Q: What does PBEsol give for a (001)-oriented film of CSiTi3 (about 12 Å thick (on the ordered crystal's own axes))?
A: The cell parameter a is 3.127 Å, the cell parameter along the b axis is 7.154 Å, the mean nearest-neighbor separation is 2.172 Å and the thickness d from the bottommost to the topmost atom is 10.63 Å.

Q: What does PBEsol give for Cu4Ni4Pt (I4/mmm)?
A: The cell parameter a is 7.582 Å, the unit-cell edge length c is 3.539 Å, the ρ_calc is 11.17 g/cm3, the mean nearest-neighbor separation is 2.484 Å and the minimum interatomic distance is 2.462 Å.

Task: estimate the HSE06 result for 8H-SiC (P63mc).
Answer: cell parameter a 3.072 Å and unit-cell edge length c 20.09 Å
In experiments on it, a = 3.079, c = 20.147 Å (8H1 (ccch stacking)).

Q: What does r2SCAN+rVV10 give for PtNb2S4Se2 (C2/m)?
A: The cell parameter a is 12.25 Å, the cell parameter along the b axis is 3.312 Å and the unit-cell edge length c is 9.968 Å.

Q: What does r2SCAN give for Pb3Se2Te (P-3m1)?
A: The cell parameter a is 4.453 Å and the unit-cell edge length c is 10.90 Å.

Q: What does r2SCAN+D3(BJ) give for Ta substituting for Mo (next to 5 S and 1 Se) in Mo2V2S7Se (P1) (1 in 4)?
A: The cell parameter a is 3.206 Å, the cell parameter along the b axis is 5.572 Å, the unit-cell edge length c is 12.57 Å, the doped-site bond distance d_avg, averaged over the 6 nearest neighbours is 2.447 Å and the atomic volume change ΔΩ/Ω_0 is 1.973 %.

Task: estimate the r2SCAN result for Bi_Se (next to 5 Cd and 1 Mg) in Cd2MgSe3 (C2/m) (1 in 18).
Answer: cell parameter a 13.32 Å, cell parameter along the b axis 3.975 Å, unit-cell edge length c 11.34 Å, doped-site bond distance d_avg, averaged over the 6 nearest neighbours 2.967 Å and atomic volume change ΔΩ/Ω_0 2.090 %

Task: estimate the r2SCAN result for RuNi4 (I4/m).
Answer: cell parameter a 5.608 Å, unit-cell edge length c 3.510 Å, ρ_calc 10.10 g/cm3, mean nearest-neighbor separation 2.483 Å and minimum interatomic distance 2.480 Å

Task: estimate the PBEsol result for Co_Mn in L21 AlMnRh2 (1 in 8).
Answer: cell parameter a 5.952 Å, doped-site bond distance d_avg, averaged over the 8 nearest neighbours 2.562 Å and atomic volume change ΔΩ/Ω_0 -0.309 %

Task: estimate the r2SCAN+rVV10 result for 1T-PtS2.
Answer: cell parameter a 3.553 Å and unit-cell edge length c 5.124 Å
Experiment gives it a = 3.543, c = 5.039 Å (Cd(OH)2 type, 293 K, X-ray powder diffraction).

Task: estimate the HSE06 result for CsKNa2Te2 (P21/m).
Answer: cell parameter a 9.926 Å, cell parameter along the b axis 5.192 Å, unit-cell edge length c 9.949 Å, ρ_calc 3.437 g/cm3, mean nearest-neighbor separation 3.330 Å and conventional unit cell angle β 116.9 degrees

Task: estimate the r2SCAN result for Bi_Pb (next to 6 Te) in Pb2SSnTe2 (P3m1) (1 in 8).
Answer: cell parameter a 4.468 Å, unit-cell edge length c 10.82 Å, doped-site bond distance d_avg, averaged over the 6 nearest neighbours 3.200 Å and atomic volume change ΔΩ/Ω_0 0.189 %